First-principles data

Formula  Symmetry  Case  Method  Remark  Result
orthorhombic calcium orthogermanate  #55  -  HSE  -  calculated band gap 4.59 eV
tetragonal KMgBN$_{2}$  #119  -  GGA-PBEsol  without LO-TO splitting  top optical phonon 1668 cm⁻¹
Mo3Ir  Pm-3n  +2% uniaxial strain along [111], other dimensions held  r²SCAN  -  lowest optical phonon at the zone centre (negative if imaginary) 78.97 cm⁻¹
orthorhombic Ta$_{2}$Nb$_{2}$AsBi$_{3}$  #25  -  GGA-PBEsol  -  elastic Debye temperature 259.2 K
Pt4Se3S  I-42m  -  GGA-PBEsol  -  shear modulus (Hill average) 24.70 GPa; Young's modulus (Hill average) 69.55 GPa; highest zone-centre vibration of the computed cell 380.1 cm⁻¹; Poisson's ratio (Hill average) 0.408
monoclinic NaTaOCl$_{4}$  #5  -  HSE06+D3(BJ)  -  volume 21.9 Å³ per atom
Na2AsPS4  P1  -  r²SCAN  -  mean distance from P to its 3 nearest neighbours 2.145 Å
Rb2YBiTe4  P2/m  -  r²SCAN  doubtful  hole mass (harmonic mean over directions) 0.625 m_e
Bi3SbTe4I4  P3m1  -  MS1  -  hole mass (harmonic mean over directions) 0.713 m_e
Ta2W2Nb  I4mm  -  r²SCAN  without LO-TO splitting  top optical phonon 225 cm⁻¹
trigonal WZr$_{3}$Se$_{4}$Te$_{4}$  #156  -  rVV10  -  density of states within about 0.4 eV of the Fermi level 0.551 states/eV per atom
Ta5WLi4  Cmmm  -  GGA-PBEsol  -  longitudinal speed of sound in a polycrystal 3.314 km/s; transverse speed of sound in a polycrystal 1.831 km/s; elastic Debye temperature 236.8 K
wurtz-stannite Ag$_{2}$CdSiS$_{4}$  -  biaxial ε$_{∥}$ = +2.4%, (010) plane  GGA-PBEsol  without LO-TO splitting  top optical phonon 504 cm⁻¹
δ-Pd$_{2}$Al$_{3}$  #164  biaxial ε$_{∥}$ = +2%, (11$\bar{2}$0) plane  r²SCAN  -  volume 16.3 Å³ per atom
VTa4NbC6  P-3m1  -  HSE  -  volume 10.7 Å³ per atom
rhombohedral ordered Ta$_{0.6}$Nb$_{0.4}$  #166  -  r²SCAN  -  density 13.44 g/cm³; mean distance to the nearest neighbour 2.818 Å; lattice constant a 4.681 Å; lattice constant c 14.23 Å; mean distance from the Nb site to its 8 nearest neighbours 2.845 Å